Computed values

Formula; Space group; Functional; Theoretical energy gap [eV]
CaWO4; F-43m; HSE06; 6.4
Nb2Te2I3Cl3; P-1, no. 2; r2SCAN+D4; 0.9
K3Mn2Sc2F13; I4/mmm; r2SCAN+U; 3.5
MnNiLiO4; P-1, no. 2; r2SCAN+U; 0.8